Computed values

[PET-OMat-S (machine-learned potential)] PdSi₂Ti₂ (space group P4/mbm): B_0 = 152 GPa
[PBEsol] CdNaO₂Rb (space group C2/m): B_0 = 43 GPa
[MACE-MPA-0 (machine-learned potential)] La₂S₃Se₂TeTl₃Y (space group P1): B_0 = 33 GPa
[PET-OMat-S (machine-learned potential)] Al4P3N (space group Pm-3m): B_0 = 122 GPa